Formula  Space group  System  Functional  Remark  Result
Al2O3  R-3c  migration of the N interstitial, corundum, q = +3  DFT (r2SCAN)  r2SCAN's barrier changed by +0.36 eV from the smaller supercell to the larger, so it may not be converged in the cell's size  migration barrier (in all three dimensions) 3.13 eV
(010)-oriented GaV2O6 surface  Cm  GaV2O6 termination above GaV2O6, from the bulk band edges  r2SCAN+U  -  electron affinity 4.89 eV
Cd2SeS  P3m1  V_Se, at the allowed chemical potentials that minimize its formation energy  r2SCAN+rVV10 with HSE06 band edges  further charges may be stable  formation energy with Fermi level at valence band top (charge +2) -0.42 eV; formation energy with Fermi level at valence band top (charge +1) 0.81 eV; formation energy with Fermi level at valence band top (charge 0) 1.06 eV
β-Si3N4  P63/m  Ge_Si–O_N complex  hybrid DFT (HSE06)  the host may rearrange around Ge_Si–O_N(-3); some electrons of Ge_Si–O_N(-3) may be the host's own; the host may rearrange around O_N(-3); some electrons of O_N(-3) may be the host's own  binding energy (positive if they attract) (Fermi level at the conduction band's bottom) -0.96 eV